Simulation summary

Formula; Space group; Case; Functional; Remark; Result
InAu5Sb2; P21/m; (100) surface, 9.7 Å film; HSE12s; -; theoretical band gap E_g 0.0 eV
K2Cu2GeS4; P2/c; Si substituting for Ge, 1 in 4; WC; doubtful: it includes the strain energy of another functional's geometry; substitutional energy -1.2 eV